aqueous conversion of [Ga(C6H4O2)(H2O)4]⁺ (octahedral, singlet, ligand bound by 2 phenolic O) to [Ga(C6H5O2)(OH)(H2O)4]⁺ (octahedral, singlet, ligand bound by 1 phenolic O, protonated at phenolic O), balanced by liquid water; ligand, in any protonation state: catecholate
functional: r2SCAN-D4/SMD//B3LYP-D4 with no outer waters
remark: not checked against measurements
ΔG°(25 °C): 31.7 kJ mol⁻¹

the aqueous conversion of [Sn(HPO4)(OH)4(H2O)]²⁻ (octahedral, singlet, ligand bound by 1 phosphoryl O, protonated at phosphoryl O) to [Sn(H2PO4)(OH)5]²⁻ (octahedral, singlet, ligand bound by 1 phosphoryl O, protonated at phosphoryl O ×2), balanced by liquid water; ligand, in any protonation state: phosphate
functional: PBE0-D3(BJ)/SMD//B3LYP-D4 with no outer waters
remark: not checked against measurements
ΔG°(25 °C): 0.5 kJ mol⁻¹